Relaxed structures from a DFT study of P on B's site at the P core of the 30° Shockley partial in BP (F-43m)

They can include metastable forms and reference structures, such as a clean host or a free molecule. Learned potentials proposed many of the starting structures, and made any amorphous part.

The defect in the dipole's cell (B287P289, charge +2), relaxed in r2SCAN:
576
Lattice="17.1489 -15.7539 0.7958 16.2748 15.7539 -0.6512 0 0 12.8304" pbc="T T T"
P 10.012 7.567 -0.247
B 11.889 8.196 -0.155
B 22.995 8.184 -0.197
P 13.777 4.91 -0.102
P 19.337 4.908 -0.083
B 15.63 5.562 -0.082
B 21.174 5.569 -0.126
P 15.61 7.526 -0.095
P 21.156 7.522 -0.135
B 17.463 8.175 -0.091
P 17.465 10.137 -0.069
P 11.895 10.173 -0.136
B 13.771 10.809 -0.077
B 19.316 10.784 -0.087
P 17.548 2.288 -0.013
B 13.831 2.946 -0.047
B 19.381 2.948 -0.039
P 19.335 12.745 -0.035
P 13.814 12.775 -0.014
B 15.688 13.429 0.011
P 10.348 -0.381 0.148
P 15.796 -0.335 0.086
B 12.136 0.307 0.076
B 17.623 0.324 0.066
B 10.367 -2.355 0.243
B 21.469 -2.279 0.212
P 23.415 -5.537 0.36
B 8.577 -5.032 0.377
B 25.288 -4.86 0.449
P 8.579 -3.121 0.374
P 25.292 -2.856 0.406
P 6.718 -5.635 0.468
B 4.901 -2.365 0.574
B 27.21 -2.252 0.728
P 4.941 -0.376 0.716
B 3.165 0.325 0.79
P 32.961 -0.338 0.925
B 31.147 0.336 0.968
P 3.33 2.305 0.962
B 5.23 2.96 1.047
P 27.366 -0.282 1.088
P 5.288 4.934 1.096
B 27.599 3.023 1.228
P 27.618 4.963 1.256
B 7.166 5.58 1.282
B 9.071 8.221 1.327
P 25.768 2.394 1.411
P 10.974 4.915 1.436
B 23.935 5.605 1.373
P 23.923 7.544 1.379
B 11.055 2.942 1.504
B 22.143 2.966 1.505
P 16.564 4.906 1.532
P 22.106 4.924 1.465
B 12.837 5.567 1.483
B 18.408 5.56 1.521
P 12.818 7.539 1.467
P 18.387 7.519 1.509
B 14.682 8.183 1.505
B 20.233 8.17 1.48
P 20.23 10.123 1.498
P 14.689 10.151 1.528
B 16.551 10.799 1.545
P 7.666 -0.551 1.61
B 20.406 0.333 1.642
P 9.265 2.177 1.617
P 14.773 2.285 1.583
P 20.319 2.296 1.565
B 16.613 2.944 1.579
P 16.587 12.764 1.603
B 18.444 13.42 1.596
B 16.818 -12.77 1.746
P 13.034 -0.349 1.716
P 18.577 -0.33 1.673
P 24.075 -0.274 1.667
B 9.399 0.241 1.739
B 14.861 0.322 1.682
P 14.962 -13.434 1.753
P 16.861 -10.806 1.804
B 18.721 -10.151 1.822
P 18.74 -8.183 1.846
B 15.033 -7.53 1.842
P 15.02 -5.571 1.832
B 16.864 -4.913 1.821
P 16.824 -2.951 1.776
B 13.115 -2.311 1.789
B 18.666 -2.293 1.773
B 13.184 -10.141 1.853
P 13.189 -8.187 1.871
B 20.602 -7.53 1.888
P 20.598 -5.559 1.87
B 11.319 -4.945 1.885
B 22.459 -4.896 1.93
P 11.293 -2.987 1.85
P 22.429 -2.924 1.863
B 24.282 -2.231 1.922
P 24.346 -8.178 2.035
B 9.497 -7.567 1.967
P 9.49 -5.626 1.974
B 7.648 -2.447 1.966
B 25.763 0.535 1.987
P 26.233 -5.54 2.097
B 5.799 -4.99 2.095
P 5.809 -3.047 2.13
B 28.118 -4.918 2.253
P 28.154 -2.945 2.32
B 6.023 0.288 2.28
B 30.056 -2.313 2.394
P 2.257 -0.348 2.377
B 0.444 0.331 2.419
P 30.242 -0.333 2.558
B 28.464 0.338 2.635
P 6.207 2.25 2.627
P 28.511 2.332 2.776
P 8.138 4.884 2.913
B 26.698 5.614 2.881
B 8.121 2.878 2.976
B 24.84 3.113 2.978
P 24.84 5.013 2.972
B 10.01 5.557 2.999
P 10.007 7.548 2.965
B 23.001 8.176 3.011
P 23.057 2.333 3.113
P 13.775 4.909 3.11
P 19.341 4.907 3.124
B 15.629 5.562 3.127
B 21.18 5.567 3.081
P 15.61 7.526 3.114
P 21.159 7.521 3.072
B 11.88 8.194 3.055
B 17.464 8.176 3.117
P 17.469 10.14 3.137
P 11.892 10.172 3.075
B 13.767 10.809 3.134
B 19.323 10.789 3.119
B 23.091 0.354 3.218
P 11.988 2.268 3.167
P 17.554 2.288 3.193
B 13.831 2.944 3.166
B 19.387 2.947 3.167
P 13.807 12.776 3.199
P 19.355 12.753 3.169
B 15.68 13.429 3.223
P 17.715 -13.439 3.339
P 15.812 -0.334 3.291
P 21.304 -0.315 3.281
B 12.077 0.306 3.309
B 17.642 0.325 3.27
B 14.071 -12.761 3.384
B 19.585 -12.772 3.37
P 14.098 -10.801 3.436
P 19.641 -10.807 3.427
B 15.947 -10.147 3.419
P 15.958 -8.185 3.441
B 17.81 -7.53 3.446
P 17.799 -5.566 3.434
B 14.09 -4.921 3.436
P 14.053 -2.962 3.395
P 19.612 -2.947 3.402
B 15.885 -2.297 3.368
B 21.457 -2.278 3.423
P 10.251 -0.399 3.401
B 21.515 -10.16 3.491
P 10.426 -8.203 3.547
P 21.538 -8.183 3.508
B 12.265 -7.539 3.486
P 12.254 -5.587 3.478
B 19.652 -4.911 3.455
B 10.355 -2.348 3.46
B 23.407 -7.527 3.607
P 23.418 -5.539 3.568
B 8.553 -4.969 3.591
P 8.54 -3.009 3.593
P 25.305 -2.869 3.608
P 6.717 -5.631 3.677
B 25.293 -4.866 3.655
B 4.936 -2.357 3.778
B 27.234 -2.264 3.918
P 5.07 -0.379 3.89
B 25.798 0.531 3.874
B 3.243 0.321 3.965
P 27.477 -0.296 4.188
P 32.938 -0.338 4.155
B 31.12 0.335 4.203
P 3.369 2.302 4.155
B 5.263 2.948 4.226
P 5.304 4.923 4.302
B 27.613 3.028 4.406
P 25.792 2.389 4.477
P 27.623 4.966 4.456
B 7.183 5.557 4.463
B 9.068 8.218 4.533
P 10.963 4.9 4.638
B 23.934 5.606 4.607
P 23.924 7.545 4.604
P 9.13 2.225 4.672
B 10.998 2.924 4.707
B 22.139 2.967 4.723
P 16.564 4.906 4.739
P 22.104 4.925 4.682
B 12.827 5.561 4.692
B 18.408 5.559 4.727
P 12.815 7.533 4.673
P 18.387 7.518 4.716
B 14.68 8.181 4.712
B 20.231 8.168 4.687
P 14.691 10.148 4.734
P 20.227 10.121 4.707
P 24.18 -0.268 4.764
P 14.775 2.285 4.791
P 20.315 2.296 4.781
B 16.614 2.944 4.785
B 16.553 10.798 4.751
P 16.592 12.763 4.806
B 18.451 13.421 4.796
P 13.051 -0.348 4.907
P 18.567 -0.33 4.897
B 14.871 0.322 4.877
B 20.39 0.332 4.873
P 14.957 -13.434 4.968
B 16.814 -12.769 4.959
P 16.86 -10.805 5.014
B 18.721 -10.149 5.032
P 15.02 -5.571 5.041
B 16.863 -4.913 5.03
P 16.822 -2.952 4.985
B 13.118 -2.311 4.992
B 18.663 -2.293 4.984
B 9.274 0.271 4.992
B 13.187 -10.138 5.057
P 13.19 -8.186 5.078
P 18.74 -8.182 5.055
B 15.033 -7.53 5.05
B 20.603 -7.529 5.096
P 20.601 -5.556 5.078
B 11.322 -4.947 5.089
B 22.464 -4.892 5.136
P 11.297 -2.991 5.054
P 22.44 -2.916 5.067
B 24.306 -2.224 5.113
P 24.352 -8.203 5.237
B 9.498 -7.569 5.164
P 9.492 -5.629 5.163
P 26.23 -5.542 5.307
B 5.793 -4.992 5.307
B 7.622 -2.436 5.262
P 5.796 -3.052 5.353
B 28.111 -4.914 5.465
P 28.143 -2.937 5.536
B 5.912 0.311 5.55
B 30.039 -2.307 5.609
P 2.29 -0.347 5.558
B 0.474 0.331 5.607
P 7.611 -0.545 5.665
P 30.156 -0.324 5.793
P 6.183 2.269 5.844
B 28.313 0.361 5.873
P 28.466 2.337 5.988
P 8.128 4.88 6.112
B 26.703 5.604 6.088
B 8.11 2.883 6.153
B 24.902 2.961 6.177
P 24.872 4.932 6.175
B 10.003 5.553 6.201
P 10.006 7.543 6.168
B 22.995 8.184 6.218
P 11.98 2.275 6.349
P 23.082 2.314 6.314
P 13.775 4.91 6.314
P 19.337 4.908 6.332
B 15.628 5.562 6.334
B 21.174 5.569 6.29
P 15.609 7.526 6.321
P 21.156 7.522 6.279
B 11.878 8.191 6.26
B 17.463 8.175 6.325
P 17.466 10.138 6.346
P 11.894 10.168 6.279
B 13.769 10.807 6.338
B 19.317 10.786 6.327
B 23.226 0.359 6.399
P 17.549 2.287 6.402
B 13.824 2.945 6.369
B 19.381 2.948 6.376
P 19.339 12.748 6.378
P 13.813 12.774 6.401
B 15.687 13.429 6.425
P 17.73 -13.439 6.539
P 15.796 -0.336 6.502
P 21.377 -0.317 6.469
B 12.129 0.311 6.492
B 17.624 0.324 6.482
B 14.049 -12.768 6.594
B 19.601 -12.776 6.562
P 14.091 -10.805 6.645
P 19.647 -10.809 6.63
B 15.943 -10.149 6.627
P 15.956 -8.186 6.649
P 17.801 -5.565 6.641
B 14.086 -4.922 6.645
P 14.048 -2.962 6.603
P 19.617 -2.943 6.607
B 15.881 -2.298 6.577
B 21.468 -2.279 6.627
P 10.338 -0.375 6.564
B 21.519 -10.164 6.69
P 21.541 -8.186 6.712
B 12.263 -7.542 6.695
B 17.809 -7.529 6.653
P 12.249 -5.588 6.687
B 19.654 -4.909 6.661
B 10.367 -2.351 6.659
P 10.421 -8.202 6.754
B 23.411 -7.533 6.805
P 23.417 -5.543 6.775
B 8.578 -5.032 6.793
P 8.58 -3.122 6.789
P 25.292 -2.857 6.822
P 6.719 -5.635 6.882
B 25.288 -4.861 6.864
B 4.903 -2.354 6.986
B 27.21 -2.252 7.143
P 4.952 -0.359 7.115
B 3.172 0.33 7.199
P 32.961 -0.338 7.338
B 31.147 0.335 7.383
P 3.354 2.307 7.366
B 5.252 2.956 7.434
P 27.366 -0.283 7.504
P 5.298 4.926 7.51
B 27.599 3.023 7.643
P 27.618 4.963 7.672
B 7.178 5.56 7.662
B 9.068 8.216 7.736
P 9.149 2.237 7.828
P 25.768 2.394 7.826
P 10.967 4.905 7.836
B 23.935 5.605 7.788
P 23.923 7.544 7.795
B 11.005 2.933 7.903
B 22.143 2.966 7.92
P 16.563 4.906 7.947
P 22.106 4.924 7.881
B 12.829 5.564 7.897
B 18.408 5.56 7.936
P 12.816 7.535 7.879
P 18.387 7.519 7.924
B 14.679 8.182 7.92
B 20.232 8.17 7.895
P 14.689 10.15 7.943
P 20.23 10.123 7.912
P 7.67 -0.55 8.012
P 14.772 2.285 7.995
P 20.319 2.296 7.98
B 16.612 2.944 7.994
B 16.55 10.799 7.959
P 16.587 12.764 8.017
B 18.444 13.42 8.008
P 13.032 -0.348 8.126
P 18.577 -0.33 8.088
P 24.075 -0.274 8.082
B 9.379 0.287 8.13
B 14.86 0.322 8.097
B 20.406 0.333 8.057
P 14.963 -13.434 8.167
B 16.818 -12.77 8.157
P 16.862 -10.806 8.218
B 18.721 -10.15 8.234
P 15.02 -5.572 8.247
B 16.864 -4.913 8.236
P 16.824 -2.951 8.191
B 13.114 -2.311 8.204
B 18.666 -2.293 8.188
B 13.184 -10.141 8.268
P 13.189 -8.188 8.286
P 18.74 -8.183 8.26
B 15.033 -7.531 8.257
B 20.601 -7.53 8.299
P 20.598 -5.559 8.285
B 11.32 -4.945 8.301
B 22.459 -4.897 8.342
P 11.292 -2.988 8.262
P 22.43 -2.924 8.278
B 24.282 -2.231 8.337
P 24.351 -8.202 8.441
B 9.497 -7.568 8.383
P 9.49 -5.627 8.389
B 7.646 -2.444 8.38
B 25.763 0.535 8.402
P 26.232 -5.545 8.51
B 5.798 -4.989 8.509
P 5.808 -3.047 8.539
B 28.116 -4.919 8.667
P 28.153 -2.946 8.734
B 6.022 0.286 8.689
B 30.055 -2.313 8.809
P 2.257 -0.348 8.783
B 0.443 0.33 8.832
P 30.242 -0.334 8.973
B 28.464 0.338 9.05
P 6.2 2.25 9.024
P 28.511 2.332 9.191
B 8.108 2.883 9.314
P 8.135 4.883 9.306
B 26.698 5.614 9.297
B 24.84 3.113 9.393
P 24.84 5.013 9.387
B 10.008 5.556 9.402
P 10.007 7.547 9.373
B 23.001 8.176 9.426
P 11.982 2.272 9.544
P 23.057 2.333 9.529
P 13.774 4.909 9.519
P 19.341 4.907 9.539
B 15.628 5.562 9.541
B 21.18 5.567 9.496
P 15.61 7.526 9.527
P 21.158 7.521 9.487
B 11.879 8.193 9.468
B 17.464 8.176 9.532
P 11.892 10.171 9.488
B 13.767 10.809 9.549
B 19.321 10.788 9.533
B 23.091 0.354 9.633
P 17.554 2.288 9.608
B 13.827 2.944 9.576
B 19.387 2.947 9.583
P 17.468 10.139 9.552
P 13.807 12.776 9.614
P 19.351 12.75 9.582
B 15.68 13.429 9.638
P 15.811 -0.334 9.705
P 21.304 -0.315 9.696
B 12.075 0.309 9.719
B 17.642 0.325 9.685
P 17.714 -13.439 9.75
B 14.071 -12.762 9.798
B 19.584 -12.771 9.764
P 19.639 -10.806 9.838
B 15.947 -10.147 9.833
P 17.799 -5.566 9.849
P 14.053 -2.962 9.809
P 19.612 -2.947 9.817
B 15.885 -2.297 9.783
B 21.457 -2.278 9.838
P 10.245 -0.392 9.779
P 14.099 -10.802 9.851
B 21.512 -10.157 9.892
P 15.958 -8.185 9.856
P 21.537 -8.181 9.919
B 12.265 -7.539 9.902
B 17.81 -7.53 9.86
P 12.254 -5.587 9.893
B 14.089 -4.922 9.851
B 19.652 -4.911 9.869
B 10.353 -2.345 9.869
P 10.426 -8.204 9.962
B 23.407 -7.527 10.004
P 23.418 -5.539 9.98
B 8.553 -4.968 10.006
P 8.539 -3.008 10.002
P 25.304 -2.869 10.022
P 6.717 -5.63 10.091
B 25.293 -4.865 10.067
B 4.932 -2.365 10.188
B 27.234 -2.264 10.333
P 5.059 -0.391 10.285
B 25.798 0.531 10.289
B 3.235 0.315 10.376
P 27.477 -0.296 10.603
P 32.938 -0.338 10.569
B 31.12 0.334 10.618
P 3.339 2.297 10.559
B 5.227 2.961 10.592
P 5.288 4.935 10.711
B 27.614 3.028 10.821
B 7.167 5.578 10.842
P 9.2 2.174 10.931
P 25.792 2.389 10.892
P 27.623 4.966 10.871
B 9.07 8.223 10.942
P 10.966 4.906 11.038
B 23.934 5.606 11.022
P 23.923 7.545 11.019
B 11.032 2.931 11.112
B 22.138 2.967 11.138
P 22.104 4.925 11.097
B 12.832 5.562 11.105
B 18.409 5.559 11.142
P 12.817 7.534 11.085
P 18.387 7.518 11.131
B 14.682 8.181 11.127
B 20.231 8.168 11.102
P 14.691 10.148 11.149
P 20.226 10.121 11.121
P 24.18 -0.268 11.179
P 14.774 2.285 11.2
P 20.315 2.296 11.196
B 16.613 2.944 11.2
P 16.564 4.906 11.153
B 16.553 10.797 11.166
P 16.591 12.763 11.221
B 18.45 13.418 11.211
P 13.051 -0.348 11.315
P 18.567 -0.33 11.312
B 14.871 0.322 11.291
B 20.39 0.332 11.288
P 14.956 -13.434 11.382
B 16.814 -12.769 11.372
P 16.859 -10.805 11.428
B 18.719 -10.149 11.444
B 16.863 -4.914 11.445
P 16.822 -2.952 11.4
B 13.118 -2.311 11.406
B 18.663 -2.293 11.399
B 9.281 0.246 11.4
B 13.187 -10.139 11.472
P 13.19 -8.186 11.493
P 18.739 -8.182 11.469
B 15.033 -7.53 11.465
B 20.602 -7.527 11.508
P 15.02 -5.571 11.456
P 20.601 -5.555 11.492
B 11.322 -4.946 11.503
B 22.464 -4.891 11.549
P 11.296 -2.989 11.463
P 22.44 -2.915 11.481
B 24.306 -2.224 11.527
P 24.347 -8.179 11.644
B 9.498 -7.568 11.579
P 9.492 -5.629 11.577
P 26.23 -5.537 11.72
B 5.793 -4.994 11.721
B 7.619 -2.437 11.675
P 5.793 -3.054 11.767
B 28.112 -4.913 11.879
P 28.144 -2.935 11.951
B 30.04 -2.307 12.024
P 2.286 -0.35 11.974
B 0.472 0.33 12.023
B 5.88 0.269 11.958
P 7.605 -0.544 12.084
P 30.156 -0.323 12.209
P 5.978 2.214 12.226
B 28.313 0.361 12.288
P 28.466 2.337 12.403
P 8.126 5.065 12.524
B 26.704 5.604 12.503
P 8.097 2.861 12.604
B 24.902 2.96 12.592
P 24.872 4.932 12.59
B 10.039 5.572 12.617
P 23.082 2.313 12.73
B 23.226 0.359 12.814
P 11.99 2.268 12.763
P 21.377 -0.317 12.884
P 17.723 -13.439 12.955
B 14.049 -12.768 13.01
B 19.592 -12.775 12.978
P 19.641 -10.808 13.046
B 15.943 -10.149 13.042
P 14.048 -2.961 13.018
P 19.617 -2.943 13.022
B 15.88 -2.298 12.992
P 14.091 -10.805 13.06
B 21.513 -10.16 13.105
P 15.957 -8.186 13.064
P 21.538 -8.182 13.128
B 12.263 -7.541 13.109
B 17.81 -7.53 13.069
P 12.249 -5.587 13.102
P 17.801 -5.565 13.057
B 14.086 -4.922 13.059
B 19.654 -4.909 13.077
P 10.421 -8.202 13.169
B 23.408 -7.527 13.221
